Simulation summary

We ran RPBE on the Pt vacancy on Si-terminated I4/mmm Pt2Si(110) (ideal cut, lowest-energy termination) (remark: not checked against measurements) and found that its E_f^eff at 300 °C (relative to stoichiometric bulk) is 0.48 eV.